Computed values

When an O atom (bonded to 2 In and 1 Ga at 1.84 to 2.15 Å) in InGaZnO₄ (amorphous, low density, 4.75 g/cm³) (undefected host, quenched structure no. 2) is calculated with DFT (r2SCAN) (remark: such values missed their lab check; a learned potential made the glass), the ¹⁷O NMR quadrupolar coupling parameter C_Q is 5.76 MHz and the electric-field-gradient (EFG) asymmetry η is 0.40.
When an O atom (bonded to 2 In and 1 Ga; 3.91 Å from the defect) at interstitial H (charge -1; as H on metal; nearest metals Ga at 1.5 Å, In at 1.9 Å, In at 3.1 Å, Ga at 3.2 Å and Ga at 3.2 Å) in amorphous In-Ga oxide (In:Ga = 1:1) is calculated with LAK on r2SCAN geometries (remark: such values missed their lab check; a learned potential made the glass; usually not the lowest form at this charge), the ¹⁷O NMR quadrupolar coupling parameter C_Q is 5.23 MHz.
When an O atom (bonded to 3 In and 1 Ga; to 2 In, 1 Ga and 1 Zn without the defect; 3.82 Å from the defect) at an O vacancy (charge 0; the missing O was bonded to 2 In and 1 Ga; nearest metals In at 1.6 Å, In at 1.8 Å, Ga at 2.8 Å, In at 3.2 Å and In at 3.9 Å) in amorphous InGaZnO_x (In/Ga/Zn molar ratio 4/1/1) is calculated with LAK on r2SCAN geometries (remark: such values missed their lab check; a learned potential made the glass; includes a lasting rearrangement of the glass), the ¹⁷O NMR quadrupolar coupling parameter C_Q is 2.36 MHz.
When an O atom (bonded to 1 In, 2 Ga and 1 Zn at 1.88 to 2.56 Å) in amorphous InGaZnO_x (In/Ga/Zn molar ratio 2/1/1) (undefected host, quenched structure no. 4) is calculated with LAK on r2SCAN geometries (remark: such values missed their lab check; a learned potential made the glass), the ¹⁷O NMR quadrupolar coupling parameter C_Q is -2.69 MHz.
When an O atom (bonded to 1 In and 3 Zn; 2.58 Å from the defect) at interstitial H (charge -1; as H on metal; nearest metals Zn at 1.8 Å, Zn at 1.9 Å, In at 2.1 Å, Zn at 2.9 Å and Zn at 3.0 Å) in In-Zn-O in the amorphous phase (In:Zn at. ratio 1:3) is calculated with HSE06 on r2SCAN geometries (remark: such values missed their lab check; a learned potential made the glass; usually not the lowest form at this charge), the ¹⁷O NMR quadrupolar coupling parameter C_Q is 3.24 MHz.
When an O atom (bonded to 1 In, 1 Ga and 1 Zn; 3.01 Å from the defect) at an O vacancy holding one H (charge -1; as H on metal; the missing O was bonded to 2 Ga and 1 Zn; nearest metals In at 1.8 Å, Zn at 2.1 Å, Ga at 2.7 Å, In at 3.0 Å and Ga at 3.1 Å) in amorphous InGaZnO_x (In/Ga/Zn molar ratio 1/1/2) is calculated with DFT (r2SCAN) (remark: such values missed their lab check; a learned potential made the glass; it may ionize in a larger cell; metals trap two of the electrons, and in HSE06 such forms are almost never as stable as charge +1), the ¹⁷O NMR quadrupolar coupling parameter C_Q is 4.20 MHz and the electric-field-gradient (EFG) asymmetry η is 0.64.
When an O atom (bonded to 2 In and 2 Zn; 3.04 Å from the defect) at an O vacancy (charge 0; the missing O was bonded to 2 In and 2 Zn; nearest metals Zn at 1.7 Å, Zn at 1.8 Å, In at 2.4 Å, In at 2.7 Å and Zn at 2.7 Å) in amorphous In-Ga-Zn oxide (In:Ga:Zn = 5:1:3) is calculated with HSE06 on r2SCAN geometries (remark: such values missed their lab check; a learned potential made the glass), the ¹⁷O NMR quadrupolar coupling parameter C_Q is -2.14 MHz.
We ran HSE06 on r2SCAN geometries on an O atom (bonded to 4 In; 2.94 Å from the defect) at an O vacancy (charge +2; the missing O was bonded to 4 In; nearest metals In at 2.4 Å, In at 2.5 Å, In at 2.6 Å, In at 3.1 Å and In at 3.2 Å) in In-Ga-O in the amorphous phase (In:Ga at. ratio 3:1) (remark: such values missed their lab check; a learned potential made the glass; includes a lasting rearrangement of the glass) and found that its ¹⁷O NMR quadrupolar coupling parameter C_Q is 2.48 MHz.
When an O atom (bonded to 2 In and 1 Ga; 3.00 Å from the defect) at an O vacancy (charge +2; the missing O was bonded to 3 In and 1 Ga; nearest metals In at 2.1 Å, Ga at 2.1 Å, In at 2.4 Å, In at 2.7 Å and Ga at 3.1 Å) in In-Ga-O in the amorphous phase (In:Ga at. ratio 2:1) is calculated with HSE06 on r2SCAN geometries (remark: such values missed their lab check; a learned potential made the glass), the ¹⁷O NMR quadrupolar coupling parameter C_Q is 5.08 MHz.
When an O atom (bonded to 2 In, 1 Ga and 1 Zn; 3.46 Å from the defect) at an O vacancy (charge 0; the missing O was bonded to 2 In and 2 Zn; nearest metals In at 1.7 Å, Zn at 2.1 Å, In at 2.2 Å, Zn at 2.6 Å and Ga at 3.2 Å) in amorphous In-Ga-Zn oxide (In:Ga:Zn = 3:1:1) is calculated with DFT (r2SCAN) (remark: such values missed their lab check; a learned potential made the glass), the ¹⁷O NMR quadrupolar coupling parameter C_Q is -2.40 MHz and the electric-field-gradient (EFG) asymmetry η is 0.60.
We ran HSE06 on r2SCAN geometries on an O atom (bonded to 1 In, 1 Ga and 1 Zn; 2.75 Å from the defect) at interstitial H (charge +1; as a hydroxyl; nearest metals In at 2.7 Å, In at 2.8 Å, In at 2.9 Å, In at 2.9 Å and In at 3.0 Å) in amorphous InGaZnO_x (In/Ga/Zn molar ratio 2/3/1) (remark: such values missed their lab check; a learned potential made the glass) and found that its ¹⁷O NMR quadrupolar coupling parameter C_Q is 5.50 MHz.
When an O atom (bonded to 2 In and 2 Zn; 3.26 Å from the defect) at an O vacancy holding one H (charge +1; as H on metal; the missing O was bonded to 1 In and 3 Zn; nearest metals Zn at 1.7 Å, Zn at 1.9 Å, In at 2.2 Å, Zn at 2.5 Å and Ga at 3.6 Å) in amorphous In-Ga-Zn oxide (In:Ga:Zn = 1:1:4) is calculated with LAK on r2SCAN geometries (remark: such values missed their lab check; a learned potential made the glass; the sign means little, as η is near 1), the ¹⁷O NMR quadrupolar coupling parameter C_Q is -1.70 MHz.
When an O atom (bonded to 3 In and 1 Zn; 2.71 Å from the defect) at interstitial H (charge -1; as H on metal; nearest metals Zn at 1.9 Å, In at 1.9 Å, In at 2.1 Å, In at 3.2 Å and In at 3.3 Å) in amorphous InGaZnO_x (In/Ga/Zn molar ratio 2/2/1) is calculated with HSE06 on r2SCAN geometries (remark: such values missed their lab check; a learned potential made the glass; usually not the lowest form at this charge), the ¹⁷O NMR quadrupolar coupling parameter C_Q is 2.04 MHz.
We ran DFT (r2SCAN) on an O atom (of a hydroxyl; neighbours Zn at 1.94 Å (which has 4 O), In at 2.33 Å (4 O), In at 2.47 Å (7 O); H at 0.976 Å; 0.98 Å from the defect) at interstitial H (charge -1; as a hydroxyl; nearest metals Zn at 2.4 Å, Zn at 2.5 Å, In at 2.6 Å, In at 2.6 Å and In at 2.8 Å) in In-Zn-O in the amorphous phase (In:Zn at. ratio 1:2) (remark: such values missed their lab check; a learned potential made the glass; it may ionize in a larger cell; metals trap two of the electrons, and in HSE06 such forms are almost never as stable as charge +1; includes a lasting rearrangement of the glass) and found that its ¹⁷O NMR quadrupolar coupling parameter C_Q is -5.64 MHz and its electric-field-gradient (EFG) asymmetry η is 0.30.